Calculated properties

PET-MAD-S 1.6 (machine-learned potential) predicts that MgSr₅S₆ [No. 12] has a volume per atom of 25.9 Å³ per atom. MACE-MPA-0+D3(BJ) (machine-learned potential) predicts that AgBGeO₄ [No. 82] has a volume per atom of 12.2 Å³ per atom.